Computed values

HBr/GaN(0001), H on 3/4 of the outermost Ga atoms, coverage 0.95 per nm², reacted: split into Br (on Ga) and H2 (with H from the surface, unbound), 1 Br-H bond opened / r2SCAN+rVV10 (remark: not checked against measurements; the slab has an unscreened polarization field; other products may be lower) / reactive adsorption energy from the gas (negative if exothermic) -1.57 eV
adsorbed SiH₂Cl₂ on a hydroxylated monoclinic ZrO₂(1̄11) slab with 2.3 terminal OH, 2.3 bridging OH and 2.3 H₂O per square nanometre, coverage 0.75 per nm², reacted: split into SiH2 (on O) and 2 × Cl (on Zr), 2 Si-Cl bonds opened / rev-vdW-DF2//r2SCAN+rVV10 (remark: not checked against measurements; other products may be lower) / reactive adsorption energy from the gas (negative if exothermic) -1.58 eV
SiMe3Cl adsorbed on bare β-Si3N4(10-10), coverage 0.76 per nm², reacted: split into SiC3H9 (on N) and Cl (on Si), 1 Si-Cl bond opened / rev-vdW-DF2//r2SCAN+rVV10 (remark: not checked against measurements; other products may be lower) / reactive adsorption energy from the gas (negative if exothermic) -3.63 eV
SiMe3(NHSiMe3) adsorbed on bare wurtzite ZnO(10-10), coverage 0.54 per nm², reacted: split into Si2C5H16N (on O and Zn) and CH3 (on Zn), 1 Si-C bond opened / ωB97M-V//r2SCAN+rVV10 (remark: not checked against measurements; other products may be lower) / reactive adsorption energy from the gas (negative if exothermic) -2.71 eV
RuO₄ on OH/H-terminated Ge(100)-(2×1), one of each per dimer, with the OH groups all on one side of the dimer row, coverage 0.78 per nm², reacted: RuO4H (with H from the surface, on Ge) / RPBE-D3//r2SCAN+rVV10 (remark: not checked against measurements; other products may be lower) / reactive adsorption energy from the gas (negative if exothermic) -2.71 eV